First-principles data

According to PBE+D3, In2GaAlO6 (space group P-6m2) (-2.25% biaxial strain in the (0001) plane) has an electron effective mass m* of 0.25 m_e.